Relaxed structures from a DFT study of Co(CO) adsorbed on Al/Co-terminated CoAl(110) precovered with 5.5 AlCl per nm²

They can include metastable forms and reference structures, such as a clean host or a free molecule. Learned potentials proposed many of the starting structures, and made any amorphous part.

A slab (Al37CCl5Co33O, net moment 0.1 μB), relaxed in rev-vdW-DF2 with the first 32 atoms held:
77
Lattice="9.8332 0 0 -3.2777 9.2708 0 0 0 25" pbc="T T F"
Al 0 0 6
Co 2.458 0 6
Al 4.917 0 6
Co 7.375 0 6
Co -0.819 2.318 6
Al 1.639 2.318 6
Co 4.097 2.318 6
Al 6.555 2.318 6
Al -1.639 4.635 6
Co 0.819 4.635 6
Al 3.278 4.635 6
Co 5.736 4.635 6
Co -2.458 6.953 6
Al 0 6.953 6
Co 2.458 6.953 6
Al 4.917 6.953 6
Co 0.819 1.159 8.007
Al 3.278 1.159 8.007
Co 5.736 1.159 8.007
Al 8.194 1.159 8.007
Al 0 3.477 8.007
Co 2.458 3.477 8.007
Al 4.917 3.477 8.007
Co 7.375 3.477 8.007
Co -0.819 5.794 8.007
Al 1.639 5.794 8.007
Co 4.097 5.794 8.007
Al 6.555 5.794 8.007
Al -1.639 8.112 8.007
Co 0.819 8.112 8.007
Al 3.278 8.112 8.007
Co 5.736 8.112 8.007
Co 2.452 0 10.011
Co -0.816 2.324 9.996
Al 1.625 2.337 10.028
Co 4.096 2.314 9.982
Al 6.565 2.305 10.019
Al -1.641 4.639 10.033
Co 0.827 4.64 10.008
Al 3.284 4.632 10.011
Co 5.755 4.626 10
Co -2.446 6.949 10.006
Al 4.932 6.947 10.005
Al 0.004 6.976 10.022
Co 2.452 6.965 10.01
Al 1.633 9.26 10.041
Co 4.065 9.263 10.005
Al 6.541 9.262 10.016
Co 5.727 8.048 11.944
Al 8.181 1.05 12.018
Co 0.782 1.199 11.989
Al 3.246 1.183 11.956
Co 7.379 3.424 11.997
Al 4.947 3.455 11.983
Al 1.668 5.799 12.011
Co 4.121 5.771 11.962
Co -0.805 5.887 11.973
Co 5.699 1.146 12.076
Co 2.497 3.491 12.091
Al -0.014 3.621 12.118
Al 3.304 8.046 12.129
Al -1.701 8.174 12.101
Al 6.571 5.757 12.197
Co 0.814 8.124 12.174
Co -0.74 2.255 13.856
Al 4.736 0.163 14.037
Al 1.6 2.199 13.963
Al 6.684 2.359 14.039
Al 3.516 4.738 13.961
Al -0.074 6.759 13.988
Cl 5.298 3.831 15.318
Cl 3.012 1.17 15.444
C -0.784 2.93 15.456
Cl 2.211 5.545 15.525
Cl 6.261 0.487 15.667
Cl -0.949 6.951 15.905
O -0.827 3.372 16.532

A slab (Al37CCl5Co33O, net moment 0.1 μB), relaxed in rev-vdW-DF2 with the first 32 atoms held:
77
Lattice="9.8332 0 0 -3.2777 9.2708 0 0 0 25" pbc="T T F"
Al 0 0 6
Co 2.458 0 6
Al 4.917 0 6
Co 7.375 0 6
Co -0.819 2.318 6
Al 1.639 2.318 6
Co 4.097 2.318 6
Al 6.555 2.318 6
Al -1.639 4.635 6
Co 0.819 4.635 6
Al 3.278 4.635 6
Co 5.736 4.635 6
Co -2.458 6.953 6
Al 0 6.953 6
Co 2.458 6.953 6
Al 4.917 6.953 6
Co 0.819 1.159 8.007
Al 3.278 1.159 8.007
Co 5.736 1.159 8.007
Al 8.194 1.159 8.007
Al 0 3.477 8.007
Co 2.458 3.477 8.007
Al 4.917 3.477 8.007
Co 7.375 3.477 8.007
Co -0.819 5.794 8.007
Al 1.639 5.794 8.007
Co 4.097 5.794 8.007
Al 6.555 5.794 8.007
Al -1.639 8.112 8.007
Co 0.819 8.112 8.007
Al 3.278 8.112 8.007
Co 5.736 8.112 8.007
Co 2.444 0.006 10.022
Al 1.637 2.3 10.005
Co 4.086 2.325 10.016
Al 6.545 2.327 10.018
Co 9.002 2.305 9.999
Co 0.828 4.631 9.995
Al 3.265 4.647 10.013
Co 5.726 4.633 10.006
Al 8.191 4.628 10
Co -2.45 6.962 9.989
Al 0.022 6.954 10.016
Co 2.476 6.951 10.022
Al 4.92 6.972 10.006
Al -3.268 9.263 10.049
Al 1.632 9.264 10.013
Co 4.108 9.27 10.014
Co 5.74 1.185 11.965
Al 8.193 1.157 12.027
Al -0.012 3.463 11.962
Co 2.428 3.481 11.979
Co -0.817 5.756 11.953
Co 4.082 5.836 11.995
Al 6.574 5.8 11.955
Co 0.832 8.101 11.952
Al 3.326 1.141 12.116
Co 0.831 1.169 12.091
Al 4.86 3.52 12.098
Co 7.36 3.478 12.088
Al -1.582 8.045 12.096
Co 5.755 8.084 12.082
Al 3.25 8.165 12.123
Al 1.606 5.794 12.246
Al 6.384 2.229 13.905
Co 3.403 4.567 13.94
Al -1.538 4.749 13.924
Al -3.274 9.263 13.995
Al 1.732 2.806 14.125
Al 4.904 6.491 14.121
Cl -0.064 3.841 15.433
Cl 6.897 5.727 15.429
Cl 1.485 0.901 15.58
Cl 5.042 8.386 15.572
C 3.512 4.436 15.66
Cl 6.381 2.099 16.013
O 3.58 4.355 16.822

A slab (Al37CCl5Co33O), relaxed in rev-vdW-DF2 with the first 32 atoms held:
77
Lattice="9.8332 0 0 -3.2777 9.2708 0 0 0 25" pbc="T T F"
Al 0 0 6
Co 2.458 0 6
Al 4.917 0 6
Co 7.375 0 6
Co -0.819 2.318 6
Al 1.639 2.318 6
Co 4.097 2.318 6
Al 6.555 2.318 6
Al -1.639 4.635 6
Co 0.819 4.635 6
Al 3.278 4.635 6
Co 5.736 4.635 6
Co -2.458 6.953 6
Al 0 6.953 6
Co 2.458 6.953 6
Al 4.917 6.953 6
Co 0.819 1.159 8.007
Al 3.278 1.159 8.007
Co 5.736 1.159 8.007
Al 8.194 1.159 8.007
Al 0 3.477 8.007
Co 2.458 3.477 8.007
Al 4.917 3.477 8.007
Co 7.375 3.477 8.007
Co -0.819 5.794 8.007
Al 1.639 5.794 8.007
Co 4.097 5.794 8.007
Al 6.555 5.794 8.007
Al -1.639 8.112 8.007
Co 0.819 8.112 8.007
Al 3.278 8.112 8.007
Co 5.736 8.112 8.007
Al 0.006 0.007 10.008
Co -0.792 2.327 10.001
Co 4.069 2.314 10.007
Al 6.551 2.331 9.974
Al -1.641 4.649 10.017
Co 0.824 4.611 10.024
Al 3.277 4.626 10.011
Co 5.725 4.668 10.006
Co 2.475 6.942 10.015
Al 0.006 6.951 9.994
Al 4.912 6.958 10.031
Co 7.365 6.962 10.025
Co -0.82 9.267 10.046
Al 1.637 9.263 10.013
Co 4.092 9.255 9.991
Al 1.64 2.306 10.051
Co 5.748 1.225 11.941
Al 8.161 1.184 11.919
Co 7.349 3.46 11.946
Al 4.928 3.486 11.955
Al 1.669 5.696 11.982
Co -0.764 5.91 12.027
Co 0.793 8.011 12.044
Co 5.73 8.14 12.037
Al 3.365 1.091 12.088
Co 2.469 3.418 12.144
Al -0.09 3.522 12.101
Co 4.109 5.8 12.094
Al 6.608 5.758 12.12
Al -1.668 8.126 12.064
Al 3.216 8.226 12.093
Co 0.809 1.143 12.153
C 0.115 6.793 13.387
Al 6.561 2.354 13.871
Co 2.285 6.894 13.91
Al 4.758 7.094 13.92
Al 9.572 0.105 13.989
Al 1.661 2.261 13.991
Al 3.381 4.575 14.011
O 0.402 6.853 14.595
Cl 8.012 1.363 15.386
Cl 5.17 3.36 15.383
Cl 6.163 7.683 15.666
Cl 2.985 5.829 15.867
Cl 1.709 2.08 16.118

A slab (Al37CCl5Co33O), relaxed in rev-vdW-DF2 with the first 32 atoms held:
77
Lattice="9.8332 0 0 -3.2777 9.2708 0 0 0 25" pbc="T T F"
Al 0 0 6
Co 2.458 0 6
Al 4.917 0 6
Co 7.375 0 6
Co -0.819 2.318 6
Al 1.639 2.318 6
Co 4.097 2.318 6
Al 6.555 2.318 6
Al -1.639 4.635 6
Co 0.819 4.635 6
Al 3.278 4.635 6
Co 5.736 4.635 6
Co -2.458 6.953 6
Al 0 6.953 6
Co 2.458 6.953 6
Al 4.917 6.953 6
Co 0.819 1.159 8.007
Al 3.278 1.159 8.007
Co 5.736 1.159 8.007
Al 8.194 1.159 8.007
Al 0 3.477 8.007
Co 2.458 3.477 8.007
Al 4.917 3.477 8.007
Co 7.375 3.477 8.007
Co -0.819 5.794 8.007
Al 1.639 5.794 8.007
Co 4.097 5.794 8.007
Al 6.555 5.794 8.007
Al -1.639 8.112 8.007
Co 0.819 8.112 8.007
Al 3.278 8.112 8.007
Co 5.736 8.112 8.007
Al 0.007 0 10.037
Co 2.436 0.01 10.002
Al 4.903 0 10.007
Co -0.812 2.323 9.998
Al 1.625 2.332 10.04
Co 4.094 2.324 9.986
Al 6.561 2.3 10.002
Co 0.847 4.634 10.03
Al 3.281 4.645 10.049
Co 5.743 4.64 10.012
Al -1.618 4.652 10.013
Co 2.462 6.934 10.007
Al 4.918 6.933 10.029
Al -0.011 6.961 9.997
Co 7.362 6.962 10.011
Co 4.083 9.258 9.98
Co 7.393 3.439 11.935
Co -0.807 5.88 11.933
Al 8.164 1.03 11.983
Al 3.248 1.176 11.979
Al 4.954 3.452 11.961
Co 5.712 8.04 11.996
Co 0.79 8.133 11.965
Al 3.244 8.104 11.98
Co 5.7 1.146 12.068
Co 0.788 1.222 12.053
Co 2.5 3.489 12.104
Al -0.02 3.602 12.14
Al 6.612 5.746 12.115
Al 1.616 5.856 12.143
Co 4.108 5.794 12.177
Al -1.662 8.161 12.197
Co -0.731 2.123 13.851
Al 6.716 2.414 13.911
Al 1.464 9.174 13.941
Al 3.52 4.488 14.041
Al 4.925 7.208 14.027
Al 1.625 2.281 14.093
Cl 3.09 0.794 15.363
Cl 5.367 3.465 15.403
Cl 2.874 8.279 15.433
C -0.939 2.696 15.474
Cl 2.116 4.123 15.744
Cl 5.969 6.937 15.86
O -1.039 3.091 16.564

A slab (Al37CCl5Co33O), relaxed in rev-vdW-DF2 with the first 32 atoms held:
77
Lattice="9.8332 0 0 -3.2777 9.2708 0 0 0 25" pbc="T T F"
Al 0 0 6
Co 2.458 0 6
Al 4.917 0 6
Co 7.375 0 6
Co -0.819 2.318 6
Al 1.639 2.318 6
Co 4.097 2.318 6
Al 6.555 2.318 6
Al -1.639 4.635 6
Co 0.819 4.635 6
Al 3.278 4.635 6
Co 5.736 4.635 6
Co -2.458 6.953 6
Al 0 6.953 6
Co 2.458 6.953 6
Al 4.917 6.953 6
Co 0.819 1.159 8.007
Al 3.278 1.159 8.007
Co 5.736 1.159 8.007
Al 8.194 1.159 8.007
Al 0 3.477 8.007
Co 2.458 3.477 8.007
Al 4.917 3.477 8.007
Co 7.375 3.477 8.007
Co -0.819 5.794 8.007
Al 1.639 5.794 8.007
Co 4.097 5.794 8.007
Al 6.555 5.794 8.007
Al -1.639 8.112 8.007
Co 0.819 8.112 8.007
Al 3.278 8.112 8.007
Co 5.736 8.112 8.007
Al 0.002 0.007 10.017
Al 4.923 0.001 10.019
Co 7.391 -0.001 10.009
Co -0.819 2.315 9.987
Al 1.645 2.304 10.01
Co 4.081 2.323 10.022
Al 6.558 2.316 9.994
Al -1.642 4.643 10.005
Co 0.826 4.639 10.014
Al 3.274 4.62 10.032
Co 5.707 4.642 10.001
Co 2.46 6.942 10.004
Co -2.447 6.964 9.998
Al -0.007 6.953 10.034
Al 4.906 6.961 10.014
Co -0.811 9.256 10.023
Co 5.775 1.206 11.919
Co 0.839 1.183 11.981
Al -0.018 3.48 11.979
Co 7.386 3.485 11.95
Al 1.621 5.781 12.033
Co 4.085 5.766 12.045
Al 6.554 5.801 11.955
Co 0.809 8.082 12.009
Co 5.735 8.105 11.988
Al 3.329 1.099 12.107
Co 2.454 3.403 12.087
Al 4.985 3.457 12.114
Co -0.848 5.802 12.098
Al -1.686 8.15 12.144
Al 3.269 8.19 12.056
Al 8.236 1.191 12.189
Al 8.024 4.533 13.944
Al 3.147 4.599 13.906
Al 5.033 7.003 13.929
Al 1.39 2.181 13.993
Al 0.152 6.996 14.009
Co 2.629 7.043 13.992
C 2.646 8.522 14.937
Cl 6.334 5.523 15.34
Cl -0.511 3.406 15.388
O 5.907 0.232 15.553
Cl 2.405 1.634 15.783
Cl 2.574 5.402 15.838
Cl -0.632 7.279 15.965

A slab (Al37CCl5Co33O, net moment 0.6 μB), relaxed in rev-vdW-DF2 with the first 32 atoms held:
77
Lattice="9.8332 0 0 -3.2777 9.2708 0 0 0 25" pbc="T T F"
Al 0 0 6
Co 2.458 0 6
Al 4.917 0 6
Co 7.375 0 6
Co -0.819 2.318 6
Al 1.639 2.318 6
Co 4.097 2.318 6
Al 6.555 2.318 6
Al -1.639 4.635 6
Co 0.819 4.635 6
Al 3.278 4.635 6
Co 5.736 4.635 6
Co -2.458 6.953 6
Al 0 6.953 6
Co 2.458 6.953 6
Al 4.917 6.953 6
Co 0.819 1.159 8.007
Al 3.278 1.159 8.007
Co 5.736 1.159 8.007
Al 8.194 1.159 8.007
Al 0 3.477 8.007
Co 2.458 3.477 8.007
Al 4.917 3.477 8.007
Co 7.375 3.477 8.007
Co -0.819 5.794 8.007
Al 1.639 5.794 8.007
Co 4.097 5.794 8.007
Al 6.555 5.794 8.007
Al -1.639 8.112 8.007
Co 0.819 8.112 8.007
Al 3.278 8.112 8.007
Co 5.736 8.112 8.007
Co 7.352 0.008 10.024
Al 1.649 2.304 9.991
Co 4.108 2.295 9.995
Al 6.561 2.307 10.014
Co 9.008 2.302 9.998
Al 3.286 4.648 9.987
Co 5.758 4.642 9.991
Al 8.188 4.644 10.017
Co 0.821 4.655 9.985
Co -2.447 6.934 10.018
Al -0.011 6.961 10.035
Co 2.436 6.973 10.026
Al 4.918 6.952 10.016
Al 6.552 9.263 10.025
Co 2.468 0.001 10.052
Al 1.643 9.269 10.053
Al 0.046 3.455 11.867
Al 4.924 3.488 11.908
Co 5.727 8.09 11.943
Co 2.495 3.478 11.951
Co 7.371 3.475 12.047
Al 1.641 5.789 12.012
Co 4.071 5.752 12.002
Al -1.708 8.128 12.028
Al 8.222 1.127 12.059
Co 0.822 1.158 12.142
Al 3.277 1.204 12.072
Co -0.846 5.791 12.106
Al 3.337 8.043 12.082
Co 5.767 1.164 12.163
Al 6.494 5.793 12.165
Co 0.794 8.119 12.18
C 0.794 1.084 13.931
Co 1.116 2.994 13.915
Al -1.165 4.235 13.921
Al 3.364 4.546 13.897
Al 6.438 2.532 13.998
Al -0.163 6.962 13.992
Al 1.735 9.233 14.002
O 0.707 0.65 15.036
Cl 4.841 3.558 15.396
Cl 1.713 4.547 15.479
Cl 7.992 2.966 15.737
Cl -0.877 6.87 16
Cl 2.074 9.216 16.102

A slab (Al37Cl5Co32), relaxed in rev-vdW-DF2 with the first 32 atoms held:
74
Lattice="9.8332 0 0 -3.2777 9.2708 0 0 0 25" pbc="T T F"
Al 0 0 6
Co 2.458 0 6
Al 4.917 0 6
Co 7.375 0 6
Co -0.819 2.318 6
Al 1.639 2.318 6
Co 4.097 2.318 6
Al 6.555 2.318 6
Al -1.639 4.635 6
Co 0.819 4.635 6
Al 3.278 4.635 6
Co 5.736 4.635 6
Co -2.458 6.953 6
Al 0 6.953 6
Co 2.458 6.953 6
Al 4.917 6.953 6
Co 0.819 1.159 8.007
Al 3.278 1.159 8.007
Co 5.736 1.159 8.007
Al 8.194 1.159 8.007
Al 0 3.477 8.007
Co 2.458 3.477 8.007
Al 4.917 3.477 8.007
Co 7.375 3.477 8.007
Co -0.819 5.794 8.007
Al 1.639 5.794 8.007
Co 4.097 5.794 8.007
Al 6.555 5.794 8.007
Al -1.639 8.112 8.007
Co 0.819 8.112 8.007
Al 3.278 8.112 8.007
Co 5.736 8.112 8.007
Co 7.376 0.007 10.011
Al 1.625 2.326 10.016
Co 4.099 2.318 9.968
Al 6.57 2.302 10.011
Co 9.013 2.315 10.023
Al -1.625 4.647 10.021
Co 0.841 4.628 10.024
Al 3.271 4.652 10.029
Co 5.739 4.65 9.998
Al -0.019 6.947 10.008
Co 2.463 6.938 10.009
Al 4.917 6.944 10.03
Co 7.359 6.961 10.015
Al -3.273 9.269 10.046
Co -0.835 9.268 9.989
Al 1.642 9.266 9.997
Al 3.289 1.151 11.926
Al 4.905 3.478 11.894
Co 0.852 1.218 12.031
Co 7.362 3.445 11.979
Co -0.816 5.828 11.956
Co 0.811 8.125 11.952
Al 3.265 8.117 11.98
Co 5.712 8.052 12.008
Co 5.727 1.15 12.084
Al 8.257 1.104 12.133
Al -0.049 3.513 12.113
Co 2.476 3.477 12.068
Al 6.604 5.748 12.12
Al 1.593 5.846 12.122
Co 4.086 5.796 12.173
Al -1.645 8.146 12.2
Al 6.441 2.53 13.845
Al 1.465 9.122 13.932
Al 1.752 2.137 13.958
Al 3.42 4.485 14.004
Al 4.931 7.18 14.023
Cl 3.095 0.727 15.379
Cl 2.863 8.247 15.449
Cl 5.205 3.501 15.48
Cl 1.841 3.884 15.627
Cl 5.974 6.957 15.873
